Q: What does r2SCAN+rVV10 give for S on Te's site in alpha-GeTe (R3m)?
A: The Bader charge of the S atom in charge state 0 is -0.84 e.